Simulation summary

1. LaNiGa<sub>2</sub> intermetallic (Cmmm), (100) facet, d<sub>slab</sub> = 10.7 Å: LDA work function 4.00 eV
2. lanthanum iron platinum silicide (LaFePtSi<sub>2</sub>) (I-4m2), (100) facet, d<sub>slab</sub> = 8.2 Å: PBE (remark: doubtful) work function 4.02 eV